Calculated properties

When thermal ALD of Co on Co(0001) from Co(CH2CHCH2)(CO)3, then O3 (doses: 10 Pa for 2 s then 100 Pa for 10 s, with 5 s purges) is calculated with a mean-field microkinetic model on r2SCAN+rVV10//rev-vdW-DF2 (worse than guessing on published processes) (remark: this model missed its lab check; the growth of metal is probably false, as such processes give oxides; the model has no sink for the precursor's carbon, so any that stays limits growth; saturation is unsure, as dense layers rebuild the surface; self-limited growth), the net Co growth per cycle (200 °C) is 4.5 atoms/nm².

We ran a mean-field microkinetic model on RPBE//rev-vdW-DF2 (worse than guessing on published processes) on thermal atomic layer deposition of CoSi2 on the Co/Si-terminated CoSi2(110) surface using Co(iPr-amd)_2 followed by SiH2Cl2 (doses: 10 Pa for 2 s then 100 Pa for 10 s, with 5 s purges, iPr-amd: N,N'-diisopropylacetamidinate) (remark: this model missed its lab check; the precursor already loosens a ligand as it lands; the model has no sink for the precursor's carbon, so any that stays limits growth; some by-products' volatility is assumed; the precursor may be bound too weakly, as this method favours another spin; no growth of CoSi2; that may be false, as this functional puts deposition too far uphill) and found that its net Co growth per cycle (100 °C) is 0.00 atoms/nm², its net Si growth per cycle (100 °C) is 0.00 atoms/nm², its net Co growth per cycle (200 °C) is 0.00 atoms/nm², its net Si growth per cycle (200 °C) is 0.00 atoms/nm², its net Co growth per cycle (300 °C) is 0.00 atoms/nm² and its net Si growth per cycle (300 °C) is 0.00 atoms/nm².